First-principles data

[DFT (r2SCAN)] Pr2Ga (Pnma): minimum Pr–Ga interatomic distance = 3.12 Å
[r2SCAN+rVV10] Al2BiAs (I-42d): minimum Al–As interatomic distance = 2.48 Å, minimum Al–Bi interatomic distance = 2.72 Å
[DFT (r2SCAN)] AlCoFe (P3m1): minimum Fe–Co interatomic distance = 2.44 Å, minimum Co–Al interatomic distance = 2.45 Å, minimum Fe–Al interatomic distance = 2.46 Å
[r2SCAN+U+rVV10] NiSbO2I (P21/m): minimum Ni–O interatomic distance = 2.00 Å, minimum Sb–O interatomic distance = 2.03 Å, minimum Ni–I interatomic distance = 2.58 Å
[DFT (r2SCAN)] SrGdO(BO3) (Pnma): minimum B–O interatomic distance = 1.38 Å, minimum Gd–O interatomic distance = 2.25 Å, minimum Sr–O interatomic distance = 2.38 Å
[r2SCAN+rVV10] InYSe3 (P21/m): minimum In–Se interatomic distance = 2.59 Å, minimum Y–Se interatomic distance = 2.82 Å
[r2SCAN+rVV10] BiLaS3 (P21/c): minimum Bi–S interatomic distance = 2.59 Å, minimum La–S interatomic distance = 2.85 Å
[DFT (r2SCAN)] ZnPdNiZr (F-43m): minimum Ni–Zn interatomic distance = 2.70 Å, minimum Zr–Ni interatomic distance = 2.70 Å, minimum Zr–Pd interatomic distance = 2.70 Å
[DFT (r2SCAN)] La3SbN2 (Pmmn): minimum La–N interatomic distance = 2.35 Å, minimum La–Sb interatomic distance = 3.33 Å
[r2SCAN+rVV10] UCs4S4 (I-42m): minimum U–S interatomic distance = 2.56 Å, minimum Cs–S interatomic distance = 3.48 Å
[r2SCAN+rVV10] Sr8As5Br (I-4): minimum Sr–As interatomic distance = 3.06 Å, minimum Sr–Br interatomic distance = 3.24 Å
[r2SCAN+rVV10] GaTl3Rb2Br6 (C2/m): minimum Ga–Br interatomic distance = 3.12 Å, minimum Tl–Br interatomic distance = 3.26 Å, minimum Rb–Br interatomic distance = 3.34 Å
[DFT (r2SCAN)] Y2RaSi2S8 (Cc): minimum Si–S interatomic distance = 2.10 Å, minimum Y–S interatomic distance = 2.72 Å, minimum Ra–S interatomic distance = 3.13 Å
[DFT (r2SCAN)] PdAgSe4 (P2/c): shortest Se–Se bond length = 2.40 Å, minimum Pd–Se interatomic distance = 2.45 Å, minimum Ag–Se interatomic distance = 2.61 Å
[r2SCAN+rVV10] Y5Se6 (C2/m): minimum Y–Se interatomic distance = 2.84 Å
[DFT (r2SCAN)] Sc4GeSbTe2 (P2/m): minimum Sc–Ge interatomic distance = 2.73 Å, minimum Sc–Sb interatomic distance = 2.87 Å, minimum Sc–Te interatomic distance = 2.95 Å
[r2SCAN+rVV10] BiRb2CsCl6 (P21/c): minimum Bi–Cl interatomic distance = 2.71 Å, minimum Rb–Cl interatomic distance = 3.22 Å, minimum Cs–Cl interatomic distance = 3.31 Å
[r2SCAN+rVV10] CsCaIBr2 (I4/mcm): minimum Ca–Br interatomic distance = 2.86 Å, minimum Ca–I interatomic distance = 3.11 Å, minimum Cs–Br interatomic distance = 3.75 Å
[DFT (r2SCAN)] BaRh3Ga2 (P6/mmm): minimum Rh–Ga interatomic distance = 2.52 Å, minimum Ba–Ga interatomic distance = 3.36 Å
[r2SCAN+rVV10] CdCeK2S4 (P2/m): minimum Ce–S interatomic distance = 2.72 Å, minimum Cd–S interatomic distance = 2.74 Å, minimum K–S interatomic distance = 3.10 Å
[r2SCAN+rVV10] Sb2OTe2 (C2/m): minimum Sb–O interatomic distance = 2.01 Å, minimum Sb–Te interatomic distance = 2.80 Å
[r2SCAN+rVV10] C14H9ClN2O2S (P-1): minimum C–H interatomic distance = 1.08 Å, minimum O–N interatomic distance = 1.22 Å, minimum C–N interatomic distance = 1.30 Å, shortest C–C bond length = 1.38 Å, minimum C–S interatomic distance = 1.72 Å, minimum C–Cl interatomic distance = 1.73 Å
[DFT (r2SCAN)] Sn3Tb5Li (P63/mcm): minimum Tb–Sn interatomic distance = 3.09 Å, minimum Li–Tb interatomic distance = 3.23 Å, shortest Tb–Tb bond length = 3.25 Å
[r2SCAN+rVV10] USr3S7 (Imm2): shortest S–S bond length = 2.09 Å, minimum U–S interatomic distance = 2.72 Å, minimum Sr–S interatomic distance = 3.02 Å
[DFT (r2SCAN)] UCr2Na2S6 (C2/m): minimum Cr–S interatomic distance = 2.44 Å, minimum U–S interatomic distance = 2.66 Å, minimum Na–S interatomic distance = 2.80 Å
[DFT (r2SCAN)] Ga2RuSc3 (P4/mmm): minimum Sc–Ru interatomic distance = 2.78 Å, minimum Sc–Ga interatomic distance = 2.88 Å
[DFT (r2SCAN)] Ga3InZn3 (P63/mmc): minimum Zn–Ga interatomic distance = 2.59 Å, minimum Zn–In interatomic distance = 2.89 Å
[r2SCAN+U+rVV10] CeMnBr6 (P-31m): minimum Mn–Br interatomic distance = 2.69 Å, minimum Ce–Br interatomic distance = 2.79 Å
[DFT (r2SCAN)] Li2CrO4·2H2O (P212121): minimum O–H interatomic distance = 0.97 Å, minimum Cr–O interatomic distance = 1.61 Å, minimum Li–O interatomic distance = 1.92 Å
[DFT (r2SCAN)] PdBaO2 (Cmcm): minimum Pd–O interatomic distance = 2.04 Å, minimum Ba–O interatomic distance = 2.69 Å
[DFT (r2SCAN)] CuTbSi (P63/mmc): minimum Cu–Si interatomic distance = 2.38 Å, minimum Tb–Cu interatomic distance = 3.05 Å
[r2SCAN+rVV10] Rb2Sm2ZrSe6 (C2/m): minimum Zr–Se interatomic distance = 2.72 Å, minimum Sm–Se interatomic distance = 2.90 Å, minimum Rb–Se interatomic distance = 3.39 Å